{"formula": "B1 Ga1 O4 Pb1", "sg": "Pnma", "xc": "r2SCANh", "formation enthalpy [eV per atom]": -2.10}
{"formula": "Mn5Ir", "sg": "Cmmm", "xc": "r²SCAN", "formation enthalpy [eV per atom]": -0.23}
{"formula": "F2 O2 Sr2", "sg": "C2/m", "xc": "HSE06+D3", "formation enthalpy [eV per atom]": -3.10}
{"formula": "cubic NiAs2", "xc": "PBEsol+DMFT at 600 K with a fixed double counting", "smaller of the magnetic-ion shares of the valence and conduction band edge states in DMFT, taken as 0 when no gap exists or a wide band sets it [%]": 0.00}
{"formula": "As2 Cu1 Ga3 Te2", "sg": "P-4m2", "xc": "HSE06+D3", "volume per atom [Å3/atom]": 24.1}
{"formula": "Ba3Mo2O8", "sg": "C2", "xc": "derived from the RPA on the spins' coupling (on r2SCAN+U's orbitals)", "RPA energy of the ferromagnetic state relative to the most stable antiparallel order [meV per magnetic atom]": 2}
{"formula": "Fe3 Ir2", "sg": "I4/mmm", "case": "(105) facet", "xc": "r²SCAN", "surface formation energy [J/m²]": 2.37}
{"formula": "Cl1 I2 Si1", "sg": "C2/m", "xc": "diffusion Monte Carlo on cohesion (with LDA's fixed nodes, against r2SCAN)", "diffusion Monte Carlo correction to the cohesive energy [eV per atom]": 0.05}